crystal	symmetry	case	functional	remark	result
(11-20)-oriented AgAl3Cu surface	P-3m1	d_slab = 8.4 Å	DFT-PBEsol	-	specific surface energy 0.95 J/m2
O4SbTl	Cmmm	-	DFT-HSE06	-	computed lowest direct band-gap energy E_dir 1.106 eV
(11-20)-oriented MgPbS2 surface	R-3m	d_slab = 7.8 Å	DFT (LDA)	doubtful: it includes the strain energy of another functional's geometry	specific surface energy 0.71 J/m2
Cu2GaNi5	I4/mmm	neutral nickel vacancy (next to 4 Ga and 8 Ni), 32-atom supercell, elemental reference states	DFT-r2SCAN	-	ΔEf 1.33 eV
MgNi2Zr	-	slab cut parallel to the (010) plane, ~10 Å thick, indexed on the ordered crystal's axes	HSE12s	-	electron work function 3.75 eV
Al3GaIn2Sb6	P1	-	GW (G0W0@HSE06)	-	computed maximum gap around the Fermi energy 1.352 eV; computed energy of the lowest unoccupied state relative to the highest occupied state 1.352 eV
B2W3	P4/mbm	neutral boron vacancy, 30-atom host supercell	HISS	-	average DOS within approximately ±0.4 eV of the Fermi level 0.322 states/eV per atom
Ba4Ga2O	P21/m	-	HSE03	-	average DOS within approximately ±0.4 eV of the Fermi level 0.667 states/eV per atom
AsIn6P2Sb3	Pmm2	neutral indium self-interstitial, 24-atom supercell, elemental reference states	r²SCAN+SOC	doubtful: it includes the strain energy of another functional's geometry	ΔEf 2.12 eV
Al2B7CMo2	P1	intermediate pair configuration	DFT-r2SCAN	-	average DOS within approximately ±0.4 eV of the Fermi level 0.249 states/eV per atom; defect–defect interaction energy (negative if attractive) -0.031 eV
Y2Pt3CuGa4	P-4m2	neutral Pt-on-Ga antisite (site 3 of 3), 30-atom cell, from the pure elements	BEEF-vdW	doubtful: it includes the strain energy of another functional's geometry	ΔEf 0.48 eV
CuO4S	P-42c	neutral oxygen self-interstitial, 24-atom host supercell	DFT-r2SCAN	-	average DOS within approximately ±0.4 eV of the Fermi level 0.030 states/eV per atom; electron spin polarization in an energy window around EF -77.85 %; net spin magnetisation per cell 4 μ_B; highest spin moment of any atom 0.679 μ_B
BaIrO6Sc	P312	neutral hydrogen in an interstitial position, 27-atom host supercell	DFT-r2SCAN	-	average DOS within approximately ±0.4 eV of the Fermi level 0.312 states/eV per atom; electron spin polarization in an energy window around EF 94.30 %; net spin magnetisation per cell 7 μ_B; highest spin moment of any atom 1.052 μ_B
BiCl6Y	C2	chlorine-site selenium (site 2 of 3), 1 out of 24	optB88-vdW	-	net spin magnetisation per cell 1 μ_B; highest spin moment of any atom 0.511 μ_B
Zr2TiSn	P4/mmm	-	DFT-PBEsol	-	average DOS within approximately ±0.4 eV of the Fermi level 1.219 states/eV per atom
(001)-oriented Si10Ta2W3 surface	C2/m	d_slab = 10.2 Å	mTASK	-	electron work function 3.45 eV